Q: What does r2SCAN meta-GGA give for a complex of Nb at the Hf position and a native O interstitial in m-hafnia (in the q = -1 charge state) (remark: such values missed their lab check)?
A: The initial-state shift in O 1s core-electron binding energy (ΔCEBE) from its perfect-crystal value, for a single atom 3.1 Å from the defect center is -0.12 eV, the O 1s binding energy shift from the defect-free crystal in the initial-state approximation, for one atom 3.2 Å from the defect centre (lower value of 2 site types at this distance) is -0.35 eV, the initial-state O 1s core-level binding energy shift relative to the pristine crystal, averaged over 2 atoms at 3.2 Å from the defect center (higher value of 2 inequivalent site types at that distance) is -0.25 eV, the initial-state shift in O 1s core-electron binding energy (ΔCEBE) from its perfect-crystal value, for a single atom 3.3 Å from the defect center is -0.25 eV, the O 1s binding energy shift from the defect-free crystal in the initial-state approximation, for one atom 3.5 Å from the defect centre (lower value of 2 site types at this distance) is -0.36 eV and the initial-state ΔEB(O 1s) w.r.t. perfect crystal (one atom at r = 3.5 Å from defect center, higher-valued of 2 site types at this r) is -0.12 eV.

Task: estimate the r2SCAN meta-GGA result for Y on Hf's site next to Y on Zr's site in HfZrO4 (Pc) (polar orthorhombic phase, Hf and Zr in alternate (001) planes, charge 0) (remark: such values missed their lab check).
Answer: O 1s binding energy shift from the defect-free crystal in the initial-state approximation, for one atom 4.1 Å from the defect centre (lower value of 2 site types at this distance) -0.20 eV, initial-state ΔEB(O 1s) w.r.t. perfect crystal (one atom at r = 4.1 Å from defect center, higher-valued of 2 site types at this r) -0.13 eV, initial-state shift in O 1s core-electron binding energy (ΔCEBE) from its perfect-crystal value, for a single atom 4.7 Å from the defect center 2.98 eV and initial-state shift in O 1s core-electron binding energy (ΔCEBE) from its perfect-crystal value, for a single atom 5.0 Å from the defect center 2.88 eV